First-principles data

With ωB97M-V//ωB97X-D3(BJ), we obtain for gaseous RhH (name: rhodium monohydride) a Rh 5s share of the orbital emptied by vertical ionization of 44 %, a Rh 4d share of the orbital emptied by vertical ionization of 32 %, a H 1s share of the orbital emptied by vertical ionization of 21 % and a root-mean-square radius of the orbital emptied by vertical ionization of 1.6 Å.